Simulation summary

crystal	system	method	remark	energy relative to the bulk rutile (P42/mnm) phase [meV per cation]	energy of the crystal that it was cut from relative to the bulk rutile (P42/mnm) phase [meV per cation]
a free-standing (110) film of 12 cation layers cut from anatase (I41/amd) TiO2	bare	HSE06 on r²SCAN+rVV10 geometries	not checked against measurements; these methods wrongly put other TiO2 phases below rutile	233.5	-91.7